Calculated properties

Calculations on a free-standing 2D crystal of ordered GaSe<sub>0.5</sub>S<sub>0.5</sub> (R3m) (3 monolayers) with rSCAN (remark: doubtful) yield an electron affinity χ of 3.64 eV.

With r²SCAN+rVV10, we obtain for the (001) iron metagermanate clinopyroxene surface (C2/c) (10.0 Å thick) an electron affinity χ of 4.53 eV.

With HSE06 hybrid DFT, we obtain for the (010) CsRbTlSb surface (Imm2) (12.4 Å thick) an electron affinity χ of 1.48 eV.

Calculations on a Ga atom occupying an In lattice site (site 1 of 4) in a sheet of ordered InSe<sub>0.75</sub>S<sub>0.25</sub> (dopant: Ga, 6.25%) with r2SCAN meta-GGA yield an electron affinity χ of 4.30 eV.

Calculations on a sheet of Si2Te2I (P-1) (4 layers) with mTASK yield an electron affinity χ of 2.60 eV.

Calculations on the (100) CdHg<sub>2</sub>STe<sub>2</sub> surface (Imm2) (6.7 Å thick) with r2SCAN meta-GGA yield an electron affinity χ of 4.42 eV.

Calculations on the (010) SrCuBiSe<sub>3</sub> surface (P2<sub>1</sub>/m) (4.1 Å thick) with DFT (PBEsol) yield an electron affinity χ of 3.28 eV.

With DFT (PBEsol), we obtain for the (11-20) surface of KIrS2 (P-3m1) (7.3 Å film) an electron affinity χ of 3.14 eV.

With HISS, we obtain for the (100) Ga<sub>5</sub>P<sub>2</sub>As<sub>2</sub>Sb surface (C2) (17.9 Å thick) an electron affinity χ of 3.55 eV.

Calculations on the (11-20) GeHfO<sub>3</sub> surface (R3m) (8.6 Å thick) with sX-LDA yield an electron affinity χ of 2.66 eV.

Calculations on the (110) SrAuBiSe<sub>3</sub> surface (P2<sub>1</sub>/m) (10.8 Å thick) with HISS yield an electron affinity χ of 3.96 eV.

With HSE06 hybrid DFT, we obtain for the (11-20) YAlCO surface (R-3m) (8.6 Å thick) an electron affinity χ of 2.09 eV.

Calculations on the (11-20) LiBaAlF<sub>6</sub> surface (P312) (10.3 Å thick) with DFT-LDA yield an electron affinity χ of 2.21 eV.

Calculations on a free-standing 2D crystal of PdGeSe<sub>4</sub> with DFT (PBEsol) yield an electron affinity χ of 5.11 eV.

Calculations on the (11-20) KZnSb surface (P-6m2) (6.7 Å thick) with DFT-LDA yield an electron affinity χ of 3.34 eV.

Calculations on a film, in (10-10) orientation, of cadmium monoxide (around 13 Å in thickness) with DFT (PBEsol) yield an electron affinity χ of 5.44 eV.

Calculations on the (101) α-cristobalite germanium(IV) oxide surface (8.2 Å thick) with DFT-LDA yield an electron affinity χ of 5.21 eV.

With DFT-LDA, we obtain for the (010) CdHg<sub>2</sub>Se<sub>3</sub> surface (Cc) (13.0 Å thick) an electron affinity χ of 4.90 eV.

With HLE16, we obtain for the neutral Te vacancy in a sheet of SnTeS<sub>4</sub> (36 atoms per supercell) an electron affinity χ of 7.70 eV.

With DFT (PBEsol), we obtain for the (100) PbSbO<sub>2</sub>I surface (Cmcm) (5.7 Å thick) an electron affinity χ of 4.66 eV.

Calculations on the (100) surface of Cs2PtH4 (P42/mnm) (12.2 Å film) with HSE06 hybrid DFT yield an electron affinity χ of 0.91 eV.

With HSE06 hybrid DFT, we obtain for the (010) surface of PbSnS3 (Pnma) (3.9 Å film) an electron affinity χ of 3.49 eV.

Calculations on the (001) surface of LiBeN (P21/c) (11.8 Å film) with HISS yield an electron affinity χ of 2.94 eV.

Calculations on a film, in (100) orientation, of BeCN<sub>2</sub> (ca. 9 Å thick, in the ordered crystal's own setting) with WC yield an electron affinity χ of 2.12 eV.